Simulation summary

- monolayer MoS2 with 2.9 Cl per nm² adsorbed, removal of one surface atom as SCl2(g), 1.40 nm² cell: HSE06//r2SCAN+rVV10 (remark: not checked against measurements; a rebuilt layer, which a real surface needn't reach; an upper bound; this coverage is unstable against its neighbours, or a lower structure was missed) removal energy (at the easiest site found, with any ligands taken from the surface) 3.04 eV
- bare copper(111), H2 adsorbed on a full inhibitor layer of 2,2,6,6-tetramethyl-3,5-heptanedione (enol) (bound by Hthd → C11H19O2* + ½ H2; 1.3 per nm²), 1.48 nm² cell, gas at 10 Pa: transition-state theory on optB88-vdW//r2SCAN+rVV10 (remark: r2SCAN+rVV10 missed its lab check on layers' densities and losses) log10 of the equilibrium fractional coverage by the intact molecule, ignoring reactions (250 °C) -9.0
- gas-phase dissociation SiHMe2Cl⁻ → SiMe2Cl + H⁻: ωB97M-V//ωB97X-D3(BJ) (remark: not checked against measurements; the ion is at best metastable) dissociation energy at 0 K 2.46 eV
- wurtzite AlN alloyed with B at 8.33% of the cation sites, (0001) film at -2% biaxial strain, one quasi-random Al44B4N48 cell, uniform polarization reversal through the layered hexagonal structure: r2SCAN+rVV10 (remark: this method missed its lab check; real films switch at far lower fields) intrinsic coercive field from the path's steepest slope (forward) 46.0 MV/cm, intrinsic coercive field from the path's steepest slope (backward) 46.2 MV/cm
- cobalt disilicide (space group Fm-3m), C_Co: DFT (r2SCAN) relaxation volume (192-site supercell) -5.3 Å³, distance from the defect atom to the nearest Si atom 2.29 Å, Bader charge of the C defect atom -1.98 e
- gaseous SiHF2Cl⁻, doublet, anion of: chlorodifluorosilane: ωB97X-D3(BJ) (remark: the ion is at best metastable) Hirshfeld charge on the Si atom 0.14 e, Hirshfeld charge on the H atom -0.12 e, least positive Hirshfeld charge on one F atom -0.31 e, most positive Hirshfeld charge on one F atom -0.27 e, Hirshfeld charge on the Cl atom -0.44 e, Hirshfeld spin population on the Si atom 0.65
- (010) 180° DW in polar Pca21-phase ZrO2, with the tetragonal pattern kept and the polar layers shifted by half a cell, at -2% biaxial strain across the polar axis: r2SCAN+rVV10 (remark: not checked against measurements) wall energy 315.5 mJ/m², barrier for the whole wall to move one step (with oxygen staying in its cation tetrahedron) 29.4 mJ/m², field that removes the barrier for the whole wall to move at 0 K (with oxygen staying in its cation tetrahedron) 1.9 MV/cm, change in polarization across the wall (with oxygen staying in its cation tetrahedron) 121.3 μC/cm², expansion across the wall 9 pm
- Li_i (intralayer) in free-standing monolayer 2H-MoTe2: hybrid DFT (HSE06) most stable charge with Fermi level in mid gap 0.00 e, highest stable charge 0.00 e, lowest stable charge -1 e
- wurtzite zinc(II) oxide (space group P6_3mc), (Sn_Zn–H_i) defect complex, charge +1, Cs symmetry, local vibrational mode: the highest of 4, mainly a stretch of O-H: DFT (r2SCAN) harmonic wavenumber 3550 cm-1, harmonic wavenumber (D in place of the defect's H) 2579 cm-1, harmonic wavenumber (¹⁸O in place of ¹⁶O at an O 0.97 Å from the defect's H) 3539 cm-1
- SiH4 adsorbed at the (011) face of PtSi with Si termination (axis convention b < a < c): detailed balance with unit sticking on optB88-vdW//rev-vdW-DF2 (remark: the same calculation in rev-vdW-DF2 missed its lab check on binding energies) log10 of the desorption rate constant in s⁻¹ (200 °C) 11.1, log10 of the desorption rate constant in s⁻¹ (300 °C) 11.4, log10 of the desorption rate constant in s⁻¹ (400 °C) 11.6
- Cl⁻ + Sn(NH2)⁺ ion-pair channel of gas-phase SnCl(NH2) under electron impact: CCSD(T)//ωB97X-D3(BJ) (remark: not checked against measurements) thermochemical threshold energy at 0 K 7.16 eV
- an extra Mo atom in amorphous Ti37Al27C36, relaxed from the largest voids, mean over sites: DFT (r2SCAN) (remark: this method missed its lab check; a learned potential made the glass; single hops understate the barrier to diffusion) barrier of the easiest single hop 1.57 eV, solution energy at the easiest hop's saddle (against bulk Mo) 1.87 eV